Calculated properties

Calculations on MgZn4O5 in P3m1, No. 156 with r²SCAN yield a largest Pockels coefficient of 3.96 pm/V, a largest n3r of 30.7 pm/V and a largest n3r over the permittivity along the field of 3.55 pm/V.